| formula | space group | case | functional | remark | result |
|---|---|---|---|---|---|
| (11-20) ZrNiCuAl surface | P-6m2 | 6.2 Å film | PBEsol | - | electronic density of states near the Fermi level (within about 0.2 eV) 0.872 states/eV per atom |
| Ti6Ga2C | Fm-3m | - | PBEsol | - | electronic density of states near the Fermi level (within about 0.2 eV) 1.210 states/eV per atom; DOS spin polarization near EF -25.88 %; maximum spin magnetic moment on a single atom 0.186 Bohr magnetons |
| (101) ordered Mg0.2Zn0.8Zr surface | P4/mmm | 9.7 Å film | r²SCAN+SOC | - | electronic density of states near the Fermi level (within about 0.2 eV) 0.930 states/eV per atom |
| (010) TiPt2 surface | Immm | 7.5 Å film | r²SCAN+SOC | - | electronic density of states near the Fermi level (within about 0.2 eV) 1.079 states/eV per atom |
| (101) CaZn4Al2 surface | I4/mmm | 8.2 Å film | optB88-vdW | doubtful | electronic density of states near the Fermi level (within about 0.2 eV) 0.421 states/eV per atom |
| (100) AgSO4 surface | I-4 | 8.8 Å film | HSEsol | - | electronic density of states near the Fermi level (within about 0.2 eV) 0.368 states/eV per atom |
| (101) Ir3Ge surface | I4/mcm | 6.6 Å film | TM | - | electronic density of states near the Fermi level (within about 0.2 eV) 0.896 states/eV per atom |
| TiRuSi | Pnma | (100) surface, 12.1 Å film | PBEsol | - | electronic density of states near the Fermi level (within about 0.2 eV) 0.777 states/eV per atom |
| Pt2ZnSi2 | C2/m | - | LDA | - | electronic density of states near the Fermi level (within about 0.2 eV) 0.285 states/eV per atom |
| (10-10) PdNi3 surface | R-3m | 4.4 Å film | r2SCAN | - | electronic density of states near the Fermi level (within about 0.2 eV) 0.891 states/eV per atom; DOS spin polarization near EF -68.26 %; maximum spin magnetic moment on a single atom 1.061 Bohr magnetons |
| AlB2-type HfB2 | P6/mmm | (11-20) surface, 10.9 Å film | r²SCAN+rVV10 | - | electronic density of states near the Fermi level (within about 0.2 eV) 0.392 states/eV per atom |
| (100) RhNiCu2 surface | I-4m2 | 3.6 Å film | LDA | - | electronic density of states near the Fermi level (within about 0.2 eV) 1.459 states/eV per atom; DOS spin polarization near EF -12.49 %; maximum spin magnetic moment on a single atom 0.190 Bohr magnetons |
| MoMn2Al | - | (110) film, about 8 Å thick, with Sn for the outermost Al | LDA | - | electronic density of states near the Fermi level (within about 0.2 eV) 0.960 states/eV per atom; DOS spin polarization near EF -42.90 %; maximum spin magnetic moment on a single atom 1.520 Bohr magnetons |
| Hf3VTe8 | R-3m | sheet, 1 layer | r²SCAN+D3(BJ) | - | electronic density of states near the Fermi level (within about 0.2 eV) 0.376 states/eV per atom; DOS spin polarization near EF 66.23 % |
| Pd4Au4Bi | - | (100) film, about 9 Å thick (on the ordered crystal's own axes), with Li for the outermost Au | HSE06 | - | electronic density of states near the Fermi level (within about 0.2 eV) 0.368 states/eV per atom |
| (010) Ag2In surface | Pnma | 6.3 Å film | LDA | doubtful | electronic density of states near the Fermi level (within about 0.2 eV) 0.371 states/eV per atom |